Calculated properties

DFT (r2SCAN) predicts that barium on the lanthanum site in La2BiS (space group #166) (1 out of 14) has a density of states N(E) averaged over approximately E_F ± 0.4 eV of 0.436 states/eV per atom.